{"compound": "triclinic Al5GaAs5Se", "space_group": "P1", "method": "PET-OMat-S (machine-learned potential)", "bulk modulus K [GPa]": 78}
{"compound": "orthorhombic Fe5Ni7", "space_group": "Cmmm", "method": "r2SCAN meta-GGA", "bulk modulus K [GPa]": 198}
{"compound": "FeCoNi6", "space_group": "P4/mmm", "method": "DFT-LDA", "bulk modulus K [GPa]": 254}
{"compound": "rhombohedral Hf3Zr3PtCu", "space_group": "R3", "method": "HSE06 hybrid DFT", "bulk modulus K [GPa]": 128}
{"compound": "AlB4P5", "space_group": "Imm2", "method": "MACE-MPA-0 (machine-learned potential)", "bulk modulus K [GPa]": 107}
{"compound": "cubic ZnNi3S4", "space_group": "P-43m", "method": "r2SCAN meta-GGA", "bulk modulus K [GPa]": 52}
{"compound": "tetragonal Sc5PtAg4", "space_group": "P4/mmm", "method": "GGA-PBEsol", "bulk modulus K [GPa]": 101}
{"compound": "tetragonal ordered InP0.875Sb0.125", "space_group": "P-4m2", "system": "on the lattice of In8As7Sb", "method": "PET-OMAD-S (machine-learned potential)", "bulk modulus K [GPa]": 38}
{"compound": "cubic TiPtPb", "space_group": "F-43m", "method": "r2SCAN meta-GGA", "bulk modulus K [GPa]": 136}
{"compound": "Zr3MoCo2Cu2", "space_group": "P4mm", "method": "SevenNet-l3i5 (machine-learned potential)", "remark": "doubtful: it relaxed to a cell whose proportions differ from the given one's by over 8%", "bulk modulus K [GPa]": 129}
{"compound": "YCuO3", "space_group": "Pm-3m", "method": "r2SCAN meta-GGA", "bulk modulus K [GPa]": 205}
{"compound": "orthorhombic Cr2Pt2AgAu3", "space_group": "Fmmm", "method": "HSE06 hybrid DFT", "bulk modulus K [GPa]": 149}